Computed values

normal Si-Si bond with an extra F atom near the interface of SiO2 on the (001) face of Si0.75Ge0.25 strained to Si, d_int = 1.5 Å (in Si0.75Ge0.25, from interface #1); hybrid DFT (HSE06) (remark: one site in one model; the passivant doesn't stay bonded at the defect; the defect moves or rebonds away from this site; its depth differs with its charge; this method missed its lab check); ε(+1/0) − E_VBM, Si0.75Ge0.25 0.05 eV; ε(0/-1) − E_VBM, Si0.75Ge0.25 0.70 eV
amorphous phase of In-Ga-Zn-O with 1:1:2 cation stoichiometry, Ga atom (neighbours O at 1.87, 1.89, 1.91 and 2.17 Å; H at 1.69 Å; nearest metal Zn at 2.93 Å; 1.69 Å from the defect) at an O vacancy with one H 2.4 Å away (charge -1; as H on metal; the missing O was bonded to 1 In, 1 Ga and 2 Zn; the metals nearest to the vacant site are Zn at 1.5 Å, Zn at 1.6 Å, In at 2.0 Å, Ga at 3.0 Å and Ga at 3.6 Å); DFT (r2SCAN) (remark: not checked against measurements; a learned potential made the glass; it may ionize in a larger cell; metals trap two of the electrons, and in HSE06 such forms are almost never as stable as charge +1; includes a lasting rearrangement of the glass; without the cell's charged background, about 0.2 eV higher per unit of positive charge; with the core hole its sign may differ); Ga 1s XPS binding energy shift (initial-state approximation) referenced to the mean of all Ga sites in the defect-free film -0.01 eV; Ga 1s BE shift (initial state only, same atom, defective minus pristine) 0.09 eV
the reaction AlH3(N(CH3)3)* → AlH3* + N(CH3)3* on Rh(111) precovered with 1.9 acac per nm², 1.57 nm² cell, acac: acetylacetonate; harmonic transition-state theory on r²SCAN+rVV10//rev-vdW-DF2 (remark: the same calculation in rev-vdW-DF2 missed its lab check on clean surfaces' barriers; it may split as it lands; the barrier may be too high, as the path starts above the reactants' lowest state; only an estimate, as no saddle converged; the slab's lower magnetic state isn't used; may be too fast, as any rise to the separated fragments isn't counted); log10 of the forward rate constant in s⁻¹ at 200 °C -11.2; log10 of the forward rate constant in s⁻¹ at 300 °C -7.0; log10 of the forward rate constant in s⁻¹ at 400 °C -4.0
monoclinic ZrO2(010) between TiN(001) electrodes with 5.5 more O per nm², N atom (bonded to 1 N at 1.34 Å and 3 Ti at 2.03 to 2.08 Å; 2.5 Å from the defect's centre; 0.4 Å into the electrode from the electrode's outer plane) at interstitial F (2.4 Å into the electrode from the electrode's outer plane) in a stack; LAK ΔSCF on r²SCAN geometries (remark: atoms' shifts narrowly missed their lab check; one small model of the interface; includes a wider rearrangement of the stack; atoms move off their sites); N 1s CEBE (zero at E_F, scale calibrated to one measured line) 397.60 eV; N 1s CLS vs. the average BE in the defect-free electrode interior 0.49 eV
(10-10)-oriented GaN with one Ga–NH2 bond per surface Ga and one N–H bond per surface N, etch step *NH + HBr(g) → Br (held as an anion, near the surface but with no covalent bond to it) + *NH-H (HBr splitting its H-Br bond), supercell cross-section 0.99 nm²; r²SCAN+rVV10 (remark: not checked against measurements); product energy minus the sum of the isolated reactant energies 0.53 eV
β-Si3N4(0001) surface with 6.0 NH2/nm² and 6.0 NH/nm², reaction N-H* + SiMe2Cl2 → N-SiMe2Cl* + HCl (first ligand exchange), slab area 1.50 nm² per cell; r²SCAN+rVV10 (remark: this method missed its lab check on barriers); E(TS) − E(adsorbed reactants) 0.68 eV; ΔE‡ relative to separated reactants 0.23 eV
monoclinic Ga2O3, Cd_Ga, charge +1, spin 1, on the Ga site with 6 O at a mean 2.00 Å, about Cs symmetry, nucleus: Ga with 4 O at 1.82 to 1.89 Å, 3.33 Å from the atom with the most spin; PBEsol on HSE06 geometries (remark: the isotropic part lacks core polarization); Fermi contact term for ⁶⁹Ga -11.9 MHz; dipolar hyperfine coupling T(⁶⁹Ga) (A∥ = A_iso + 2T) 0.51 MHz
hafnium zirconium oxide (HfZrO4) (Cmmm), Rh_Zr; DFT (r2SCAN); minimum Rh–O interatomic distance in charge state -2 2.12 Å; distance of the Rh atom from the lattice site, charge -2 0.00 Å; minimum Rh–O interatomic distance in charge state -3 2.21 Å; distance of the Rh atom from the lattice site, charge -3 0.00 Å; minimum Rh–O interatomic distance in charge state -5 2.00 Å; distance of the Rh atom from the lattice site, charge -5 1.31 Å
amorphous Ga-Zn-O with Ga:Zn = 1:5, Ga atom (bonded to 4 O; 2.88 Å from the defect) at an O vacancy holding two H (charge +2; as one H on metal and a hydroxyl; the missing O was bonded to 2 Ga and 1 Zn; nearest metals Ga at 1.7 Å, Zn at 2.0 Å, Ga at 2.9 Å, Zn at 3.0 Å and Ga at 3.3 Å); LAK on r²SCAN geometries (remark: such values missed their lab check; a learned potential made the glass); nuclear quadrupole coupling constant C_Q of ⁷¹Ga -16.2 MHz
OH-terminated m-ZrO2(-111) (4.5 bridging OH nm⁻²), surface O atom (bonded to 2 Zr, and to Zr of the adsorbate; 0.4 Å below the adsorbate-free surface's top heavy atom) beside the adsorbed product of the step O-H* + O-Zr(NMe2)3* → (O)2Zr(NMe2)2* + HNMe2 (earlier: Zr(NMe2)4 binds at O-H and loses NMe2 as HNMe2), adsorbed at an areal density of 0.75/nm²; r²SCAN on r²SCAN+rVV10 geometries (remark: the product may have lower forms); net Bader charge of the oxygen atom in the ground state -1.29 e; Bader charge on core-ionised O, counting the hole's positive charge -0.80 e
hydroxylated w-ZnO(0001) with a bridging OH coverage of 5.6 nm⁻², Si atom (bonded to 4 F, and to O of the surface) of intact adsorbed SiF4, adsorbed at an areal density of 0.92/nm²; HSE06 ΔSCF on r²SCAN+rVV10 geometries (remark: its lab check passed, but had no case like this; the slab has an unscreened polarization field; the slab's own field lowers the top's lines by roughly 0.2 eV against the substrate's; a bond of the surface opens); Si 2p3/2 core ionization energy (relative to the vacuum level of the surface with no adsorbate, calibrated using one experimental peak) 107.33 eV
product complex for the gas-phase ligand-exchange reaction In(CH3)3 + SnCl4 → In(CH3)2Cl + Sn(CH3)Cl3, singlet state; ωB97X-D3(BJ); r_Sn–C (bond formed during the reaction) 2.10 Å; Sn-C Mayer bond order (bond formed by the reaction) 1.09
amorphous In-Ga-O with In:Ga = 1:2, O atom (bonded to 2 In and 2 Ga; to 1 In and 2 Ga without the defect; 2.38 Å from the defect) at interstitial H (charge -1; as H on metal; nearest metals Ga at 1.6 Å, In at 2.1 Å, Ga at 2.8 Å, Ga at 2.8 Å and Ga at 2.8 Å); LAK on r²SCAN geometries (remark: such values missed their lab check; a learned potential made the glass; usually not the lowest form at this charge); ¹⁷O QCC (C_Q) 4.08 MHz
MoOCl3* → MoOCl2* + Cl* on Mo(110) precovered with 10.7 O/nm², cell cross-section 1.12 nm^2; harmonic transition-state theory on optB88-vdW//rev-vdW-DF2 (remark: the same calculation in rev-vdW-DF2 missed its lab check on clean surfaces' barriers; the layer rearranges into a higher form than its reference, and a lower one may exist; an adsorbed state may be short-lived; it may split as it lands; a ligand has nearly left the adsorbed molecule; the layer has a lower arrangement that the search missed; may be too fast, as any rise to the separated fragments isn't counted); log10 of the forward rate constant in s⁻¹ at 200 °C 9.3; log10 of the forward rate constant in s⁻¹ at 300 °C 10.0; log10 of the forward rate constant in s⁻¹ at 400 °C 10.4
(101) surface of α-cristobalite SiO2 with a single-silanol density of 4.9 nm⁻², C atom (in C4H12NOSi; bonded to N and 3 C) of the adsorbed product of the step O-SiH2(NHtBu)* + OH → O-SiH(NHtBu)(OH)* + H (earlier: SiH2(NHtBu)2 binds at O-H and loses NHtBu as tBuNH2), adsorbed at an areal density of 0.61/nm²; r²SCAN ΔSCF on r²SCAN+rVV10 geometries (remark: its lab check passed, but had no case like this; the product may have lower forms); C 1s core ionization energy (relative to the vacuum level of the surface with no adsorbate, calibrated using one experimental peak) 291.62 eV
LaAlO3 with an amorphous structure, reaction Al-O + H2 → Al-H + H-O of one molecule with one Al-O bond, one typical bond, r(Al–O) = 1.78 Å, CN(attacked Al) = 4 O, CN(leaving O) = 2 Al + 1 La, θ at O = 114°, 122° relative to the bond; rev-vdW-DF2 on r²SCAN+rVV10 geometries (remark: barely checked against measurements; a learned potential made the glass; other bonds change too; probably about 0.2 eV too low, to judge by coupled cluster on molecules; the search is unsure in glasses with a metal; includes the molecule's move from another atom, where it may react more easily); activation energy E_a from the lowest-energy pre-reaction state at the bond 1.94 eV
diffusion of subsurface F toward the Si/Ti-terminated TiSi(210) surface, axes b < c < a, the most weakly bound atom of an adsorbed layer of 5.1 F atoms/nm² (5 per cell), with the others left on the surface, from its most stable site up to 2.15 Å deep to that on the surface; BEEF-vdW + harmonic transition-state theory on rescaled rev-vdW-DF2 geometries and vibrations (remark: not checked against measurements); lg(k/s⁻¹) at 200 °C 9.1; lg(k/s⁻¹) at 300 °C 9.8; lg(k/s⁻¹) at 400 °C 10.2
Ni vacancy on Al-terminated D513 Ni2Al3(10-11), most stable termination, unreconstructed; RPBE (remark: the same calculation in r2SCAN missed its lab check on pure metals' adatoms; a lower path may exist; may not be converged with the cell's size); migration energy E_m for motion along [010] 1.62 eV; E_f + E_m, diffusion ∥ [010], stoichiometric, 300 °C 1.94 eV; E_TS − E(lowest metastable state) on the migration path along [010] 1.58 eV
rock-salt MgO with 1 Ti for Mg and 2 Li for Mg in 16 formula units, lowest arrangement found, stress-free, space group I4/mmm; r²SCAN+rVV10 (remark: not checked against measurements); avg. bond distance for Li 2.142 Å; minimum first-shell bond length R_min of Li 2.078 Å; effective coordination number of Li 5.8; greatest distance of any Li atom from its ideal site 0.00 Å; avg. bond distance for Mg 2.087 Å; minimum first-shell bond length R_min of Mg 2.023 Å
aqueous cleavage of the Ti-N bond of Ti(OOH)(OH)2-NHTi(OH)3 (a cluster model of titanium nitride in peroxide) by HF, 3 additional explicit waters, etchant concentration 1 mol/L, via initial coordination of the entering group to the metal; ωB97M-V/C-PCM//B3LYP-D4 (remark: this method missed its lab check; the change with temperature is unreliable; the metal has fewer neighbors than in many solids, so may react far more easily than its film; the metal may hold too few waters; ωB97M-V's barriers on metals are below measured ones; forms with a further bridge, which can be much lower, were left out); per-bond log10 TST rate (rate in s⁻¹) for 1 M etchant at T = 80 °C 10.3
Ta at the coincidence interface of Rh(111) with bcc Ta(110), energetically most stable site, one solute per 0.75 nm², matched 6:5 in surface cells, 19.5° rotated, Ta at -0.4% and -2.4% strain; DFT (r2SCAN) (remark: an idealized interface, with no sites tried inside the Ta); distance between the tantalum solute and its closest rhodium neighbor 2.64 Å; q_Bader of the Ta solute 1.61 e; V_Voronoi of the Ta solute 14.0 Å3
unpassivated Si(100) reconstructed into asymmetric dimers with p(2×2) periodicity, band of the twist of CH2 bonded to C and N (mixed with the wag of CH2 bonded to C and N; 4 modes per cell) at the reacting site after the step Hf(NEtMe)4 → Hf(NEtMe)3* + NEtMe*, supercell cross-section 1.2 nm²; rev-vdW-DF2 (remark: not checked against measurements; the product may have lower forms); IR intensity per cell from the dynamic dipole normal to the surface 1.6 km/mol
amorphous Ga-Zn oxide (Ga:Zn = 1:2), Zn atom (bonded to 4 O; 3.61 Å from the defect) at an O vacancy (charge 0; the missing O was bonded to 2 Ga and 1 Zn; nearest metals Zn at 1.5 Å, Ga at 1.9 Å, Ga at 2.4 Å, Ga at 2.9 Å and Zn at 3.2 Å); LAK on r²SCAN geometries (remark: such values missed their lab check; a learned potential made the glass; includes a lasting rearrangement of the glass); C_Q(⁶⁷Zn) 22.6 MHz
tetragonal TiSrO3, Ru_Ti, charge 0, spin 1, about C1 symmetry, nucleus: O with 1 Ti at 1.89 Å, 1 Ru at 2.00 Å and 3 Sr at 2.68 to 2.78 Å, 2.0 Å from the atom with the most spin; hybrid DFT (HSE06) (remark: some of the distortion may be the host's own); ¹⁷O hyperfine coupling (A_xx + A_yy + A_zz)/3 0.34 MHz; anisotropic part b of the ¹⁷O hyperfine interaction (A∥ = a_iso + 2b) -2.87 MHz; ¹⁷O quadrupole coupling constant -3.83 MHz; asymmetry parameter of the electric-field-gradient (EFG) tensor 0.21; ∫(ρ↑ − ρ↓) dV over the atom's Voronoi cell 0.031 electrons; atomic p spin population ρ_p (PAW sphere) 0.017 electrons
SiH3CH3* → SiH2CH3* + H* reaction on dmap-precovered (1.9 dmap/nm²) NiSi(111) with Ni/Si termination, 1.54 nm² cell, dmap: 1-dimethylamino-2-propoxide; harmonic transition-state theory on optB88-vdW//rev-vdW-DF2 (remark: the same calculation in rev-vdW-DF2 missed its lab check on clean surfaces' barriers; the layer has a lower arrangement that the search missed; the saddle has no imaginary mode on a rigid slab; the barrier may be too low, as DFT didn't follow the whole path; any barrier to entering the layer is left out); log10(s_r) at 300 °C, with s_r the reactive sticking coefficient without blocking by the layer -1.0
chlorinated monoclinic HfO2(-111), with 9.2 Cl per nm², reaction Hf* + 4 Cl* + 4 H2O(g) → Hf vacancy + Hf(OH)4(g) + 4 HCl(g) at a top Hf atom (originally bonded to 4 O and 3 Cl), 1.31 nm² cell; rev-vdW-DF2//r²SCAN+rVV10 (remark: r2SCAN+rVV10 missed its lab check on which materials etch; includes the strain of a crowded layer; may include a rearrangement of the surface); overall energy of reaction per atom etched 2.14 eV
amorphous In-Zn-O with In:Zn = 5:1, O atom (bonded to 4 In at 2.09 to 2.28 Å) (the lower in coupling of 2 such), pristine, quenched model 5; r²SCAN with semicore states (remark: such values missed their lab check; a learned potential made the glass); ¹⁷O QCC (C_Q) 1.43 MHz
gaseous CH3CH2NCH2; PBE0-D3(BJ); dipole moment (magnitude) 1.45 D; ε_HOMO -7.34 eV; calculated HOMO-LUMO gap 6.88 eV; zero-point vibrational energy 254.6 kJ/mol; entropy S°(T) at T = 298 K 297 J/(mol K)
HfSiO4 (I4_1/amd), La_Hf-Y_Hf, lowest-energy structure taken separately for each charge; DD-r²SCAN (remark: the supercell may bias an open shell's anisotropy; not checked against measurements); lowest principal elastic dipole moment at charge 0 (positive sign: defect expands the lattice) 40.3 eV; second-largest principal component of the elastic dipole tensor for charge state 0 (positive if the defect expands the lattice) 40.6 eV; largest principal value of the elastic dipole tensor in charge state 0 (positive for lattice expansion) 51.5 eV
Sr,Mo co-doped antipolar orthorhombic Pbca HfO2 with 6.25% Sr and 6.25% Mo on the cation sites, zero pressure, one Hf28Sr2Mo2O64 SQS; DFT (LDA) (remark: not checked against measurements); smallest pseudocubic lattice constant 4.979 Å; intermediate axis length of the pseudocubic unit cell 5.030 Å; pseudocubic long-axis length 5.184 Å
cobalt at the coincidence-lattice interface between Mo(110) and the Si-terminated (111) face of cubic 3C-SiC, 1 solute per 0.84 nm², 6:5 surface unit cell match, twist angle 19.5°, SiC strain 2.3% and 0.2%; DFT (r2SCAN) (remark: not checked against measurements; an idealized interface, with no sites tried inside the SiC; includes a transfer of charge that parted faces wouldn't have); free-surface segregation energy of a solute from a substitutional site in bulk Mo to the SiC fracture surface (negative if bound) -0.22 eV
4H-SiC (P6_3mc), Cl_C-Ti_Si, 4H polytype, charge +1, spin 1, on the quasi-cubic site of C and the quasi-cubic site of Si, about Cs symmetry, nucleus: Si with 4 C at 1.87 to 1.90 Å, 4.8 Å from the atom with the most spin, mean of 2 alike; DD-PBE0 on HSE06 geometries (remark: the ground state is unsure); ∫(ρ↑ − ρ↓) dV over the atom's Voronoi cell 0.019 electrons